- Co3Ir3Mo2 in P-6m2, No. 187: PBEsol formation energy -0.21 eV atom⁻¹
- Fe4V3NbTa4 in P2/m, No. 10: PBEsol formation energy -0.18 eV atom⁻¹
- C10H15N3O8 in P1, No. 1: r2SCAN+D3(BJ) formation energy -0.60 eV atom⁻¹
- RhHf in P4/mmm, No. 123: r2SCAN formation energy -0.91 eV atom⁻¹ [experiment: RhHf (phase not stated): formation enthalpy -191.6 kJ/mol (standard enthalpy, calorimetry at 1400 K, high-temperature mixing calorimetry)]
- Ir3AgNi in Cm, No. 8: OFR2 (remark: doubtful: it includes the strain energy of another functional's geometry) formation energy 0.21 eV atom⁻¹
- VNi in Pm-3m: r2SCAN formation energy -0.05 eV atom⁻¹
- PbAuLa in P63mc, No. 186: LDA (remark: doubtful: it includes the strain energy of another functional's geometry) formation energy -0.74 eV atom⁻¹
- Tl2PBi in I-42d, No. 122: PET-OMAD-S (machine-learned potential) formation energy 0.25 eV atom⁻¹
- ZnCu4Hf in F-43m, No. 216: HSE06 (remark: doubtful: it includes the strain energy of another functional's geometry) formation energy -0.11 eV atom⁻¹
- AlMo4Ti5 in P4/mmm, No. 123: BLYP (remark: doubtful: it includes the strain energy of another functional's geometry) formation energy -0.16 eV atom⁻¹
- AlIn6Sb7 in R3, No. 146: SevenNet-0+D3(BJ) (machine-learned potential) formation energy -0.04 eV atom⁻¹
- InNi2AgAu in R3m, No. 160: MACE-MPA-0 (machine-learned potential) formation energy 0.22 eV atom⁻¹
- Mg2BaO3 in Immm, No. 71: r2SCAN formation energy -2.92 eV atom⁻¹
- HgCd4S4Te in Imm2, No. 44: PET-OMAD-S (machine-learned potential) formation energy -0.47 eV atom⁻¹
- W2TiTa in P42/mmc, No. 131: HSE06 (remark: doubtful: it includes the strain energy of another functional's geometry) formation energy 0.05 eV atom⁻¹
- InTlTe in C2/m, No. 12: PBEsol formation energy -0.20 eV atom⁻¹
- Ti2Zr2S7Se in Cm, No. 8: r2SCAN formation energy -1.61 eV atom⁻¹
- ordered Mo0.75W0.25Se2 in P-6m2, No. 187: r2SCAN+rVV10 (remark: doubtful: it includes the strain energy of another functional's geometry) formation energy -0.71 eV atom⁻¹
- Sc8Au6CdIn in C2/m: PBEsol formation energy -0.72 eV atom⁻¹
- Rh3YbB2 in P6/mmm, No. 191: PBEsol (remark: doubtful: two programs disagree under PBEsol) formation energy -0.78 eV atom⁻¹
- InZnPSe in R3m, No. 160: N12 formation energy -0.40 eV atom⁻¹
- Zn4Hg4Se7Te in P3m1, No. 156: r2SCAN formation energy -0.48 eV atom⁻¹
- Rb3RhO4 in I4/mmm: optB88-vdW (remark: doubtful: it includes the strain energy of another functional's geometry) formation energy -1.35 eV atom⁻¹
- Al2TiLaO6 in P4/mmm, No. 123: r2SCAN formation energy -3.14 eV atom⁻¹